We ran HSE06 on a carbon–vacancy defect pair (C_As–V_B) in cubic BAs (ground-state configuration in each charge state) (remark: the spin is unsure; not checked against measurements) and found that its (-1/-2) thermodynamic transition level above the valence band edge is 1.11 eV, its pressure coefficient of ε(-1/-2) − E_V is -3 meV/GPa and its shift per unit pressure of the (-1/-2) trap depth measured from the conduction band edge, E_C − E_T is -4 meV/GPa. When an interstitial fluorine atom in Ta4N3 in I4/mmm (a further low-energy defect structure, host N dislodged to an off-lattice position by F taking its site, 5 Ta and 4 N around the F atom, which lies 0.66 Å from the closest ideal N site) is calculated with RPBE on rescaled r2SCAN geometries (remark: not checked against measurements), the energy above the r2SCAN ground-state configuration (F coordinated by 5 Ta and 3 N, ZPE not included) is 0.23 eV. We ran r²SCAN on an In atom (neighbours O at 2.10, 2.15, 2.20 and 2.20 Å; H at 1.82 Å; nearest metal Zn at 3.28 Å; 1.82 Å from the defect) at an O vacancy holding two H (charge 0; as two H on metals; the missing O was bonded to 3 In; nearest metals In at 1.8 Å, In at 2.3 Å, In at 2.4 Å, In at 3.1 Å and In at 3.3 Å) in amorphous oxide of In and Zn in the atomic ratio 5:1 (remark: such values missed their lab check, which had only other elements; a learned potential made the glass) and found that its QCC C_Q for In-115 is 258 MHz and its electric field gradient asymmetry parameter is 0.56. When titanium-doped Hf0.75Zr0.25O2, antipolar orthorhombic phase (Pbca), dopant concentration 3.12% of cation sites (zero external stress, random alloy modelled by one Hf23Zr8TiO64 SQS) is calculated with r2SCAN+rVV10 (remark: not checked against measurements), the energy relative to the polar orthorhombic Pca2_1 phase is -17.8 meV per formula unit.